- zinc indium gallium oxide ZnInGaO$_{4}$ [R3m], In-site Nb (NbIn), ordered approximant, net defect charge +2 e, 1×10²⁶ defects/m³, e-ph scattering omitted: HSE06 (partly with r²SCAN force constants) + T-matrix and Boltzmann transport (remark: the same calculation in r2SCAN missed its lab check on dopants that give free carriers; the defect's scattering is probably a little low; the change in the bonds probably reaches beyond the atoms calculated; the real, disordered material conducts heat much less well) κ$_{L}$ ∥ c at 300 K 14.8 W m⁻¹ K⁻¹
- extra yttrium atom in H-free silicon oxycarbide glass containing 9% C, q = +1, midgap Fermi level, mean over the most stable site in each supercell: HSE06 on r²SCAN geometries (remark: not checked against measurements; the glass is a bond-switching model) dissolution energy with respect to a free Y atom -5.66 eV
- bare iridium (111) substrate, band of the rock of CH3 bonded to N (the 2nd highest in wavenumber of 3 such; one mode per cell) at the reacting site after the step SiMe3* → SiMe2* + Me* (earlier: SiMe3(NMe2) dissociates at its bond to NMe2), cell area 1.0 nm²: GGA-PBEsol (remark: not checked against measurements; the product may have lower forms) IR band intensity per simulation cell (electric field along the surface normal) 0.0 km/mol
- amorphous InGaZnO_x (In/Ga/Zn molar ratio 4/1/1), O atom (bonded to 2 In and 1 Ga at 1.91 to 2.11 Å), sample 5, generated by quenching, no defect introduced: r²SCAN with semicore states (remark: such values missed their lab check; a learned potential made the glass) ¹⁷O quadrupolar coupling constant C_Q 4.34 MHz
- the reaction CH3CH2OH* → CH3CHOH* + H* on Mo(110) precovered with 2.3 acac per nm², 1.75 nm² cell, acac: acetylacetonate: harmonic transition-state theory on optB88-vdW//rev-vdW-DF2 (remark: the same calculation in rev-vdW-DF2 missed its lab check on clean surfaces' barriers; the layer has a lower arrangement that the search missed) log10 of the forward rate constant in s⁻¹ at 200 °C 1.8, log10 of the forward rate constant in s⁻¹ at 300 °C 3.7, log10 of the forward rate constant in s⁻¹ at 400 °C 5.0, base-10 logarithm of the per-site reverse rate constant in s⁻¹ at 300 °C and unit coverages 5.1
- gaseous Ni(CO)2(CNMe), name: dicarbonyl(methyl isocyanide)nickel: binary-encounter-Bethe (BEB) theory on G0W0 levels//ωB97X-D3(BJ) (remark: not checked against measurements) total EI cross section (8 eV) 0.153 Å², total EI cross section (10 eV) 0.808 Å², total EI cross section (12 eV) 1.42 Å², total EI cross section (15 eV) 2.52 Å², total EI cross section (20 eV) 5.57 Å², total EI cross section (30 eV) 10.6 Å²
- a-SiO$_{2}$ (4.1 OH/nm²), band of the antisymmetric deformation of CH3 bonded to O (2 modes per cell) at the reacting site after the step O-H* + SiMe3(OMe) → O-SiMe2(OMe)* + CH4, cell area 1.5 nm²: GGA-PBEsol (remark: not checked against measurements; one small patch, and a learned potential made the glass; the product may have lower forms; rough, from few k-points) sum of the two in-plane components of the infrared intensity per cell 12 km/mol
- monoclinic P21/c HfO$_{2}$ with 6.25% cation-site La doping and 1.56% of O sites vacant for charge compensation, on a (001) polar-phase template at -2% epitaxial strain, in its own energetically favored orientation, one Hf$_{30}$La$_{2}$O$_{63}$ quasirandom configuration: LDA (remark: not checked against measurements) total energy relative to the ferroelectric orthorhombic (Pca2_1) film -10.7 meV per formula unit